First-principles data

| Compound | Symmetry | Theory | Remark | Result |
|---|---|---|---|---|
| Li2SrSnTe4 | I-42m | r2SCAN+D3(BJ)-ATM | - | direction-averaged hole mass mh (harmonic mean) 0.506 m0 |
| Na2LiAg3C6 | R32 | MGGAC | - | direction-averaged hole mass mh (harmonic mean) 1.503 m0 |
| CaBe5P4 | P-3m1 | DFT-LDA | - | direction-averaged hole mass mh (harmonic mean) 0.342 m0 |
| ZnAlSiN3 | P21 | r2SCAN meta-GGA | - | direction-averaged hole mass mh (harmonic mean) 1.175 m0 |
| FrCsAt2 | P4/mmm | GGA-PBEsol | doubtful | direction-averaged hole mass mh (harmonic mean) 0.748 m0 |
| In3Al2P4As | R3m | r2SCAN+D4 | - | direction-averaged hole mass mh (harmonic mean) 0.260 m0 |
| BaSb2B2O7 | R32 | r2SCAN meta-GGA | - | direction-averaged hole mass mh (harmonic mean) 1.143 m0 |
| CsY2TlSe4 | P-6m2 | GGA-PBEsol | - | direction-averaged hole mass mh (harmonic mean) 0.554 m0; GH 23.36 GPa; E_VRH 58.99 GPa; elastic stiffness coefficient c11 69.14 GPa; elastic stiffness coefficient c12 25.36 GPa |